Computed values

When Sc3Hf6Ti3AsTe23 in P31m is calculated with r²SCAN, the ΔHf is -0.91 eV/atom. When Pt7In16 in Fm-3m (no spin) is calculated with r²SCAN, the ΔHf is -0.54 eV/atom.